Calculated properties

Task: estimate the r2SCAN+rVV10 result for a neutral tellurium-on-copper antisite in BiCu2LaO2Te2 (space group P4mm) (32-atom cell, from the pure elements) (remark: doubtful: it includes the strain energy of another functional's geometry).
Answer: formation energy E_f 1.96 eV

Q: What does rVV10 give for a neutral Nb interstitial in NbMoSe4 (space group R3m) (24-atom cell, from the pure elements)?
A: The formation energy E_f is 0.77 eV.

Q: What does GGA-PBEsol give for a neutral native strontium interstitial in GaPd2MgSr (space group I-4m2) (25-atom cell, from the pure elements)?
A: The formation energy E_f is 2.44 eV.

Q: What does r²SCAN give for a neutral vacant aluminum site (next to 10 Al and 2 Ti) in Al7Ti (space group Fm-3m) (32-atom cell, Ti-rich)?
A: The formation energy E_f is 0.77 eV.

Task: estimate the GGA-PBEsol result for a neutral vacant palladium site (site 2 of 4) in Pd9Nb2Sb (space group P4/mmm) (24-atom cell, from the pure elements).
Answer: formation energy E_f 2.41 eV

Task: estimate the r²SCAN result for a neutral vacant zirconium site in WZrBaN4 (space group P21/m) (28-atom cell, from the pure elements).
Answer: formation energy E_f 10.79 eV

Q: What does r2SCAN+SOC give for a neutral vacant nitrogen site in AuPtCa2N (space group P4/mmm) (30-atom cell, from the pure elements)?
A: The formation energy E_f is 1.33 eV.

Q: What does PET-OMat-S (machine-learned potential) give for a neutral vacant zirconium site in Zr3N (space group R-3c) (32-atom cell, N-rich)?
A: The formation energy E_f is 2.15 eV.

Task: estimate the MS-PBEl result for a neutral vacant aluminum site (site 3 of 5) in Al7CuNiPt3 (space group Amm2) (24-atom cell, from the pure elements) (remark: doubtful: it includes the strain energy of another functional's geometry).
Answer: formation energy E_f 3.35 eV

Q: What does r²SCAN give for a neutral gallium-on-aluminum antisite in ordered Hf2Ga0.5Al0.5N (space group P-6m2) (32-atom cell, from the pure elements)?
A: The formation energy E_f is -0.11 eV.

Task: estimate the r2SCAN+SOC result for a neutral Zn vacancy in AuCu5Zn2 (space group Pbam) (32-atom cell, from the pure elements).
Answer: formation energy E_f 1.24 eV

Task: estimate the SevenNet-l3i5 (machine-learned potential) result for a neutral vacant arsenic site (next to 2 Al and 2 In) in ordered In0.75Al0.25As (space group P-4m2) (32-atom cell, from the pure elements).
Answer: formation energy E_f 2.75 eV

Task: estimate the MS-PBEl result for a neutral vacant selenium site (next to 2 Ti and 1 W) in MoTiW2Se8 (space group Pmm2) (24-atom cell, from the pure elements) (remark: doubtful: it includes the strain energy of another functional's geometry).
Answer: formation energy E_f 1.64 eV

Q: What does r²SCAN give for a neutral zirconium-on-nickel antisite in Zn3Ni2PtZr3 (space group P31m) (27-atom cell, from the pure elements)?
A: The formation energy E_f is 2.91 eV.

Task: estimate the r²SCAN result for a neutral Ba interstitial in BaLa4 (space group I4/mmm) (25-atom cell, La-rich).
Answer: formation energy E_f 0.98 eV

Task: estimate the GGA-PBEsol result for a neutral vacant nitrogen site (site 4 of 4) in Al3N2P (space group Cm) (36-atom cell, from the pure elements).
Answer: formation energy E_f 4.01 eV